optB88-vdW predicts that a free-standing 2D crystal of Ag2HfCl6 (P-31m) (3 ML) (remark: doubtful: the cell may not be fully relaxed) has an electron affinity (EA) of 4.6 eV.
TASK gives an ordered Sn0.5Ge0.25Si0.25(001) slab (P2_1/m) (H-passivated thin film, t = 7.0 Å) an electron affinity (EA) of 3.5 eV.
r²SCAN+D4 predicts that a free-standing 2D crystal of Sr2ZnO2I2 (I4/mmm) (layer count 1) has an electron affinity (EA) of 3.3 eV.
DFT-LDA gives a SrMgH4(010) slab (Cmc2_1) (t_film = 19.9 Å) an electron affinity (EA) of 2.4 eV.